Simulation summary

## RbInTe2 (I4/mcm)
hybrid DFT (HSE06) results
total magnetic moment per atom: 0.00 μB per atom

## TmMoO4 (P-1)
TASK results
remark: 4f levels left out
calculated Eg,dir^TASK − Eg,fund^TASK: 0.07 eV

## SnSrLi2Se4 (I-42m)
DFT (r2SCAN) results
ΔEf: -1.32 eV per atom

## bismuth copper oxyselenide(101) surface (P4/nmm)
r²SCAN+rVV10 results
surface energy γ: 0.69 J m⁻²

## Pt3Te8(10-10) surface (R-3)
r²SCAN+rVV10 results
surface energy γ: 0.45 J m⁻²

## GaLaSr2O5 (Fmmm)
r²SCAN+U ΔSCF, scaled to measurement results
estimated E_abs (Ce³⁺, lowest 4f→5d): 2.71 eV

## BaCeI6 (P-31c)
r²SCAN+rVV10 results
bulk modulus B0: 14 GPa

## CdNi(111) surface (Fd-3m)
DFT (r2SCAN) results
ΔE_H2O* (r2SCAN): -0.64 eV
ΔE_NH3* (r2SCAN): -1.07 eV
H2O adsorption energy minus NH3 adsorption energy with the r2SCAN meta-GGA functional: 0.424 eV